Within PBEsol ΔSCF on r2SCAN+rVV10 geometries, a Cl atom (bonded to Si, and to Hf of the surface; Cl-Si 2.14 Å, Cl-surface Hf 2.99 Å) of intact adsorbed Si(nPr)Cl3 on hydroxylated monoclinic HfO2(-111), with 2.3 terminal OH and 2.3 bridging OH per nm² (coverage 0.76 per nm²) (remark: its lab check passed, but had no case like this; at best metastable, as a reacted form is lower) is found to have a core-level Cl 2p3/2 binding energy (from the vacuum level of the adsorbate-free surface, calibrated to one measured line) of 204.85 eV.

A Cl atom (bonded to Si) of intact adsorbed SiMe2Cl2 on Ru(0001) with one hcp-bound O atom per four top-layer Ru atoms (2×2 periodicity) (coverage 0.99 × 10¹⁴ cm⁻²) was studied in r2SCAN ΔSCF on r2SCAN+rVV10 geometries (remark: its lab check passed, but had no case like this; at best metastable, as a reacted form is lower; the hole is probably overscreened in this small cell; a charge-transfer final state, so the main line may lie higher), where its core-level Cl 2p3/2 binding energy (from the Fermi level, calibrated to one measured line) equals 200.19 eV.

Within HSE06 ΔSCF on r2SCAN+rVV10 geometries, a Cl atom (bonded to Al; one of 2 alike) of intact adsorbed AlCl3 on amorphous Al2O3 with 7.2 F per nm² (coverage 0.90 per nm²) (remark: its lab check passed, but had no case like this; one small patch, and a learned potential made the glass; the surface is metastable, as it has a lower form; a bond of the surface opens) is found to have a core-level Cl 2p3/2 binding energy (from the vacuum level of the adsorbate-free surface, calibrated to one measured line) of 205.14 eV.

Within r2SCAN ΔSCF on r2SCAN+rVV10 geometries, a Cl atom (in Cl3OW; bonded to W, and to Ir of the surface; Cl-W 2.37 Å, Cl-surface Ir 2.45 Å) of reacted WOCl4 (split into Cl3OW (on Ir) and Cl (on Ir)) on clean (111) surface of iridium (coverage 0.98 × 10¹⁴ cm⁻²) (remark: its lab check passed, but had no case like this; other products may be lower) is found to have a core-level Cl 2p3/2 binding energy (from the Fermi level, calibrated to one measured line) of 198.85 eV.

Within PBEsol ΔSCF on r2SCAN+rVV10 geometries, a surface Cl atom (bonded to Si; 1.7 Å below the adsorbate-free surface's top heavy atom) beside intact adsorbed RuO4 on 2×1-reconstructed Si(100) slab with both atoms of every dimer singly Cl-terminated (coverage 0.85 × 10¹⁴ cm⁻²) (remark: its lab check passed, but had no case like this; at best metastable, as a reacted form is lower; a bond of the surface opens) is found to have a core-level Cl 2p3/2 binding energy (from the vacuum level of the adsorbate-free surface, calibrated to one measured line) of 204.65 eV.

A Cl atom (in ClMoO2; bonded to Mo) of the adsorbed product of the step O-H* + MoO2Cl2 → O-MoO2Cl* + HCl on AlN(10-10), with one OH on each top Al and one H on each top N (coverage 1.08 per nm²) was studied in HSE06 ΔSCF on r2SCAN+rVV10 geometries (remark: its lab check passed, but had no case like this; the surface is metastable, as it has a lower form; the product may have lower forms), where its core-level Cl 2p3/2 binding energy (from the vacuum level of the adsorbate-free surface, calibrated to one measured line) equals 204.00 eV.

Within PBEsol ΔSCF on r2SCAN+rVV10 geometries, a Cl atom (bonded to Si; one of 2 alike) of intact adsorbed SiCl4 on hydroxyl-terminated MgO(111) with 13.1 bridging OH groups per square nanometer (coverage 1.09 × 10¹⁴ cm⁻²) (remark: its lab check passed, but had no case like this; a bond of the surface opens) is found to have a core-level Cl 2p3/2 binding energy (from the vacuum level of the adsorbate-free surface, calibrated to one measured line) of 202.31 eV.

A Cl atom (bonded to Mo, and to 2 Co of the surface; one of 2 alike) of intact adsorbed MoCl5 on clean (0001) surface of cobalt (coverage 1.19 × 10¹⁴ cm⁻²) was studied in r2SCAN ΔSCF on r2SCAN+rVV10 geometries (remark: its lab check passed, but had no case like this; at best metastable, as a reacted form is lower), where its core-level Cl 2p3/2 binding energy (from the Fermi level, calibrated to one measured line) equals 198.86 eV.